Computed values

We ran DFT-PBEsol on Ga<sub>4</sub>AlP<sub>4</sub>As in Imm2, #44 (-0.8% biaxial strain in the (001) plane) and found that its calculated energy band gap is 1.32 eV.

When La<sub>2</sub>NiCuSb<sub>4</sub> in P-4m2, #115 is calculated with PET-OMat-S (machine-learned potential), the E<sub>f</sub> is -0.74 eV per atom.

When AlGa<sub>3</sub>Bi<sub>4</sub> in P-43m, #215 is calculated with DFT-PBEsol, the VRH shear modulus G is 21.16 GPa, the Hill-averaged Young's modulus is 54.39 GPa, the elastic stiffness coefficient c<sub>11</sub> is 61.58 GPa, the elastic stiffness coefficient c<sub>12</sub> is 32.60 GPa and the elastic stiffness coefficient c<sub>44</sub> is 27.26 GPa.

We ran MACE-MPA-0 (machine-learned potential) on Eu<sub>3</sub>Pd<sub>4</sub>In<sub>4</sub> in I-43m, #217 and found that its VRH shear modulus G is 14.21 GPa, its Hill-averaged Young's modulus is 39.63 GPa, its elastic stiffness coefficient c<sub>11</sub> is 75.70 GPa, its elastic stiffness coefficient c<sub>12</sub> is 56.26 GPa, its elastic stiffness coefficient c<sub>44</sub> is 18.32 GPa and its Poisson's ratio (Hill) is 0.395.